compound & symmetry & case & theory & remark & result \\
\hline
reaction Ni(dmap)2* → Ni(CH3N(CH3)CH2C(CH3)O)(dmap)* + H* on Ni/Si-terminated NiSi(111) precovered with 3.9 CH3 per nm² & - & 1.54 nm² cell, dmap: 1-dimethylamino-2-propoxide & optB88-vdW//rev-vdW-DF2 & the same calculation in rev-vdW-DF2 missed its lab check on clean surfaces' barriers; the barrier may be far too high, as the path may not begin at the reactant's lowest pose; the layer rearranges into a higher form than its reference, and a lower one may exist & E$_{TS}$ − E(gas-phase reactant) 0.43 eV \\
rutile SnO2 & P42/mnm & S on O's site, charge +1, spin 1/2, about C2v symmetry, nucleus: Sn with 5 O at 1.96 to 2.10 Å and 1 S at 2.40 Å, 2.4 Å from the atom with the most spin, mean of 2 alike & PBEsol on HSE06 geometries & this charge is never the stable one; the isotropic part lacks core polarization & a$_{iso}$(¹¹⁹Sn) 123 MHz; ¹¹⁹Sn dipolar hyperfine coupling T (A∥ = a$_{iso}$ + 2T) 3.40 MHz \\
alpha-quartz SiO2 & P3221 & C on Si's site next to interstitial F, net spin 1 μB at charge -2 and 0 μB at charge -3 & DFT (r2SCAN) & it has rearranged away from the named sites; the pair isn't bound at some charges; an unsure charge correction; such values missed their lab check & relaxation energy in charge state -2, from the equilibrium geometry of charge state -3 2.94 eV \\
cubic RuSi (ruthenium monosilicide) & Pm-3m & under (123)[11-1] shear, all other stress components relaxed & DFT-PBEsol & - & true shear stress τ at γ = 1.4% 1.81 GPa; true shear stress τ at γ = 3.5% 4.66 GPa; true shear stress τ at γ = 7% 9.32 GPa; true shear stress τ at γ = 10.5% 13.4 GPa \\
Si$_{2}$H$_{6}$* + F* → SiH$_{3}$SiH$_{2}$* + HF* over Mo(321) at an F precoverage of 10.8 per nm² & - & cell cross-section 1.11 nm^2 & RPBE//rev-vdW-DF2 & an adsorbate has partly split; an adsorbed state may be short-lived; it may split as it lands; the barrier may be far too high, as the path may not begin at the reactant's lowest pose & E$_{act}$ vs. separately adsorbed reactants 1.64 eV \\
GaN (gallium nitride) & - & boron-for-gallium substitution next to an indium-for-gallium substitution (BGa–InGa), charge +1, spin 1/2, about C1 symmetry, nucleus: N with 4 Ga at 1.95 Å, 2.98 Å from the atom with the most spin & DD-PBE0 on HSE06 geometries & - & ¹⁴N isotropic hyperfine coupling constant 3.90 MHz; axial part b of the ¹⁴N hyperfine interaction (A∥ = a$_{iso}$ + 2b) 2.67 MHz; e²Qq/h (¹⁴N) 0.23 MHz; site spin magnetisation (Voronoi-cell integration) 0.046 electrons \\
dissociation of adsorbed H$_{2}$O$_{2}$ into 2 adsorbed OH on Ir(111) at a Cl precoverage of 7.8 nm⁻² & - & cell cross-section 1.03 nm^2 & RPBE//rev-vdW-DF2 & not checked against measurements; the layer rearranges into a higher form than its reference, and a lower one may exist; the search may have missed a lower arrangement of the layer & reaction energy with each species adsorbed separately -1.70 eV \\
rutile titanium dioxide & P4$_{2}$/mnm & magnesium-for-titanium substitution (MgTi), total magnetic moment 1 μB for q = -1 and 0 μB for q = -2 & hybrid DFT (HSE06) & one charge is never the lowest (negative U); depends on the cell's size; the host itself traps this carrier about as well & (2-/-) double acceptor level above the valence band 0.31 eV; (2-/-) double acceptor level below the conduction band 3.11 eV \\
near-interface O vacancy holding 2 F atoms at SiO$_{2}$ on (11-20)-oriented 4H-SiC & - & z = 0.6 Å into amorphous SiO$_{2}$, with z = 0 at interface 1 & DFT (r2SCAN) & one site in one model; shallow levels aren't counted & charge state of lowest formation energy for E$_{F}$ from E$_{v}$ to E$_{c}$ of 4H-SiC 0.00 e \\
strontium and tungsten co-doped o-HfO$_{2}$ (Pbcn), dopant contents 6.25% Sr and 6.25% W of cation sites & - & 0 GPa, Hf$_{28}$Sr$_{2}$W$_{2}$O$_{64}$ quasirandom supercell, single configuration & r2SCAN+rVV10 & not checked against measurements & shortest lattice parameter of the pseudocubic cell 4.979 angstrom; second-longest pseudocubic lattice parameter 5.165 angstrom; longest pseudocubic lattice parameter 5.625 angstrom \\
AlN (aluminum nitride) & - & vanadium-for-aluminum substitution, global-minimum configuration found for each charge state & DD-r2SCAN & not checked against measurements & minimum eigenvalue of the elastic dipole tensor P(q = +1), electron chemical potential at the VBM (positive for a defect that expands the host) -1.0 eV; intermediate principal component of the defect elastic dipole in charge state +1, Fermi energy at the valence-band maximum, positive for a defect that expands the host 0.2 eV; largest eigenvalue of the defect force-dipole tensor at charge +1, with the Fermi level at the valence band edge (positive when the defect expands the lattice) 6.2 eV \\
bare RuO2(110) & - & ordered monolayer of the amine C4H11N (R-NH2 → RNH2*, R = butyl), 3.4 molecules per nm², 2 per cell & optB88-vdW on rev-vdW-DF2 geometries & not checked against measurements; r2SCAN+rVV10's magnetism here may be an artefact; without spin, though the layer may be magnetic & energy of reaction per attached molecule starting from the unfunctionalised substrate and the gas (negative if downhill) -2.35 eV \\
free-standing Hf$_{0.5}$Zr$_{0.5}$O$_{2}$ slab (parent phase: monoclinic P21/c, orientation: (001), cation layers: 6) & - & Hf and Zr in alternate planes, 2×1 cell, bare, doped with 1 Y for Hf and 1 interstitial H per 53 Å² cell, dopants in the outermost cation layer at the face with the lower vacuum level before doping & r2SCAN+rVV10 & not checked against measurements; the k-mesh can miss a band edge & ionization potential, face with the higher vacuum level before doping 8.11 eV; vacuum level minus VBM at the face whose vacuum level was lower before doping 6.91 eV; electron affinity on the side that had the higher vacuum level in the undoped film 3.75 eV; χ at the face whose vacuum level was lower before doping 2.55 eV; calculated E$_{gap}$ (counting any surface states) 4.37 eV \\
the reaction Ru(cod)(CO)3* → Ru(cod)(CO)2* + CO* on Ru(0001) precovered with 7.5 NH per nm² & - & 1.59 nm² cell, cod: 1,5-cyclooctadiene & harmonic transition-state theory on optB88-vdW//rev-vdW-DF2 & the same calculation in rev-vdW-DF2 missed its lab check on clean surfaces' barriers; the layer has a lower arrangement that the search missed; may be too fast, as any rise to the separated fragments isn't counted & log10 of the reactive uptake coefficient at 300 °C, excluding site blocking by the layer 0.0 \\
C-type yttrium oxide & - & calcium-for-yttrium substitution next to a nitrogen-for-oxygen substitution (CaY–NO), charge +3, C1 symmetry, local vibrational mode: the 2nd highest of 3, an asymmetric O-N-O stretch & DFT (r2SCAN) & its lab check passed, but had no case like this & change in harmonic vibrational frequency on ¹⁵N labelling of the ¹⁴N atom of the defect -18.2 cm^-1 \\
In-Ga-Zn oxide (amorphous, 3:1:1 metal atomic ratio) & - & In atom (with a share of the trapped electrons; neighbours O at 2.14, 2.18, 2.22 and 2.23 Å; nearest metal Ga at 2.60 Å; 2.26 Å from the defect) at an O vacancy holding one H (charge -1; as H on metal; the missing O was bonded to 3 In and 1 Zn; nearest metals In at 2.0 Å, Zn at 2.2 Å, In at 2.3 Å, In at 2.3 Å and Ga at 3.0 Å) & LAK on r2SCAN geometries & such values missed their lab check, which had only other elements; a learned potential made the glass; it may ionize in a larger cell; metals trap two of the electrons, and in HSE06 such forms are almost never as stable as charge +1; includes a lasting rearrangement of the glass & ¹¹⁵In NMR quadrupolar coupling parameter C_Q -256 MHz; quadrupolar asymmetry parameter η$_{Q}$ 0.12 \\
In-Ga-Zn oxide (amorphous, 1:3:6 metal atomic ratio) & - & O atom (bonded to 1 In and 3 Zn; 3.92 Å from the defect) at interstitial H (charge -1; as H on metal; nearest metals Zn at 1.6 Å, Zn at 1.9 Å, Zn at 2.7 Å, Ga at 2.9 Å and Zn at 3.3 Å) & DFT (r2SCAN) & such values missed their lab check; a learned potential made the glass; usually not the lowest form at this charge; includes a lasting rearrangement of the glass & ¹⁷O quadrupole coupling constant (C_Q) 2.95 MHz; quadrupolar asymmetry parameter η$_{Q}$ 0.58 \\
alpha-alumina & - & carbon-for-oxygen substitution next to a carbon-for-oxygen substitution (CO–CO), charge -1, spin 1/2, about C1 symmetry, nucleus: C with 1 C at 1.59 Å and 3 Al at 1.94 to 1.99 Å, part of the defect and with the most spin & r2SCAN on HSE06 geometries & - & site spin magnetisation (Voronoi-cell integration) 0.531 electrons \\
zinc-blende GaAs & F-43m & Si on As's site next to Zn on Ga's site, charge -1, spin 1/2, about C3v symmetry, nucleus: As with 1 Zn at 2.43 Å and 3 Ga at 2.43 to 2.44 Å, 4.02 Å from the atom with the most spin, mean of 3 alike & hybrid DFT (HSE06) & - & ⁷⁵As NQCC -54.3 MHz; electric field gradient asymmetry parameter 0.26; site spin magnetisation (Voronoi-cell integration) 0.035 electrons; PAW-sphere s spin population of the atom 0.002 electrons; N$_{p}$↑ − N$_{p}$↓ in the atom's PAW sphere 0.018 electrons; d-orbital spin population in the atom's PAW sphere 0.001 electrons \\
β-Ga$_{2}$O$_{3}$, clean (010) surface & - & ordered monolayer of the thiol C4H10S (R-SH → RS* + H*, R = butyl, H* on a surface anion), 1.46 molecules/nm², 1 per cell & rev-vdW-DF2 & this kind of calculation missed its lab check; such tilts were far too large & off-normal tilt of the molecular chains 76 ° \\
Rh & Fm-3m & cleavage through a sheet of interstitial H in the (111) plane, 31.98 H per nm² or 2 per primitive cell of the plane, neutral cell, cut between atomic planes 2.19 Å apart & RPBE on rescaled r2SCAN geometries & not checked against measurements; the guests' form in the crystal is probably only metastable & change in rigid work of separation per H atom relative to the pure crystal -0.31 eV; critical stress σ$_{c}$ for rigid cleavage, estimated at the r²SCAN peak-stress opening 20.2 GPa; relative shift of the maximum traction from the pure-crystal value, estimated at the opening of maximum traction in r2SCAN -31.8 % \\
a-SiO$_{2}$-coated MoS$_{2}$ monolayer & - & Mo atom (bonded to 5 S at 2.35 to 2.39 Å; 2.4 Å from the defect's centre; 3.0 Å into the monolayer MoS2 from the other interface) at an S vacancy (charge -1; spin moment 1 μB; 1.5 Å into the monolayer MoS2 from the interface) in a stack & r2SCAN ΔSCF on HSE06+D3(BJ) geometries & atoms' shifts narrowly missed their lab check; one small model of the interface; the mean of any spin-split line; includes a wider rearrangement of the stack; atoms move off their sites & defect-induced shift in the Mo 3d binding energy of the same atom -0.78 eV \\
bare θ-TaN(0001), ending in Ta & - & C atom (in C4H12NSi; bonded to 3 H and Si, and to Ta of the surface) of reacted SiMe2(NMe2)2 (split into C4H12NSi (on Ta) and C2H6N (on Ta)), adsorption density 1.12 nm⁻² & PBEsol ΔSCF on r2SCAN+rVV10 geometries & its lab check passed, but had no case like this; the surface is metastable, as it has a lower form; other products may be lower & E$_{B}$(C 1s) (E$_{F}$ = 0, calibrated to one experimental line) 283.88 eV \\
monoclinic zirconia & P2$_{1}$/c & hafnium-for-zirconium substitution next to a lanthanum-for-zirconium substitution (HfZr–LaZr), charge 0, spin 1/2, about C1 symmetry, nucleus: La with 7 O at 2.25 to 2.45 Å, part of the defect, 2.38 Å from the atom with the most spin & PBEsol on HSE06 geometries & a lower, rearranged state exists & site spin magnetisation (Voronoi-cell integration) 0.025 electrons \\
amorphous Ga-Zn oxide (Ga:Zn = 5:1) & - & O atom (bonded to 3 Ga at 1.85 to 1.91 Å), defect-free, quenched sample 4 & HSE06 on r2SCAN geometries & such values missed their lab check; a learned potential made the glass & ¹⁷O quadrupole coupling constant (C_Q) 5.66 MHz \\
vitreous Si$_{4}$O$_{5}$N$_{2}$ & - & reaction Si-N + H2 → Si-H + H-N of one molecule with one Si-N bond, for a single 1.8 Å bond selected for its low transition-state energy, attacked Si coordinated by 3 N and 1 O, leaving N by 3 Si at 88° and 129° to that bond & PBE0-D3(BJ) on r2SCAN+rVV10 geometries & barely checked against measurements; a learned potential made the glass; probably about 0.2 eV too low, to judge by coupled cluster on molecules & transition-state energy relative to the gas-phase molecule and pristine glass 1.33 eV; activation energy relative to the molecule's lowest-energy state next to the bond 1.47 eV \\
the aqueous cleavage of the Si-H bond of Si(SiH3)2(OH)-H (a cluster model of silicon) by OH⁻ & - & 3 further explicit waters, etchant at 1 mol/L, associative path & DLPNO-CCSD(T)/CBS//B3LYP-D4 plus ωB97M-V/SMD solvation & this method missed its lab check; rough, as its top isn't a saddle & log10(k$_{Eyring}$/s⁻¹) per bond at 25 °C with 1 mol/L etchant 1.5 \\
In-Ga-Zn oxide (amorphous, 1:2:1 metal atomic ratio) & - & H atom (neighbours Ga at 1.63 Å (which has 4 O), Ga at 1.77 Å (4 O); nearest O at 2.44 and 2.53 Å) at interstitial H (charge -1; as H on metal; nearest metals Ga at 1.6 Å, Ga at 1.8 Å, Ga at 2.8 Å, In at 3.0 Å and Ga at 3.2 Å) & LAK on r2SCAN geometries & such values missed their lab check, which had only other elements; a learned potential made the glass; usually not the lowest form at this charge & ²H QCC (C_Q) 0.105 MHz; quadrupolar asymmetry parameter η$_{Q}$ 0.04 \\
Al(CH$_{3}$)ClF* → Al(CH$_{3}$)Cl* + F* on Al/Ru-terminated RuAl(110) & - & - & RPBE//rev-vdW-DF2 & this method puts whole depositions too far uphill & reaction energy with each species adsorbed separately 0.61 eV \\
amorphous In-Zn mixed oxide with a molar In-to-Zn ratio of 1:5 & - & O atom (bonded to 4 Zn; 3.98 Å from the defect) at an O vacancy holding two H (charge +2; as one H on metal and a hydroxyl; the missing O was bonded to 2 In and 2 Zn; nearest metals Zn at 1.8 Å, In at 2.4 Å, In at 2.4 Å, Zn at 2.8 Å and Zn at 3.6 Å) & DFT (r2SCAN) & not checked against measurements; a learned potential made the glass; without the cell's charged background, about 0.2 eV higher per unit of positive charge; with the core hole its sign may differ & initial-state oxygen 1s core-electron binding energy minus its mean value in the film without defects 0.12 eV; initial-state oxygen 1s core-electron binding energy minus that of the same atom without the defect 0.06 eV \\
hydrogenated amorphous silicon, with 10% H (modelled as H12Si108) & - & reaction Si-H + NH3 → Si-NH2 + H2 of one molecule with one Si-H bond, at one 1.5 Å bond picked for a low transition state, with the attacked Si bonded to H at 1.50, Si at 2.32, Si at 2.36 and Si at 2.37 Å, and the leaving H to 1 Si & r2SCAN+rVV10 & barely checked against measurements; a learned potential made the glass; some cells of the glass have a lower form; probably about 0.2 eV too low, to judge by coupled cluster on molecules; the highest of 2 saddles & transition-state energy relative to the gas-phase molecule and pristine glass 0.68 eV \\
4H-silicon carbide & - & gallium-for-silicon substitution next to a sulfur-for-carbon substitution (GaSi–SC), 4H polytype, charge +1, on the Si site with 4 C at 1.89 to 1.90 Å and the C site with 4 Si at 1.89 Å, atom: S with 3 Si at 2.15 to 2.17 Å and 1 Ga at 2.27 Å, part of the defect & r2SCAN ΔSCF & such values missed their lab check, which had only other elements & ΔE$_{B}$(S 2p) relative to S_C (q = +2) -0.77 eV; initial-state contribution to the S 2p core-level shift relative to substitutional S on the C site in charge state +2 -0.78 eV; final-state relaxation contribution to the S 2p BE shift (reference: S on the C sublattice at charge +2) 0.01 eV \\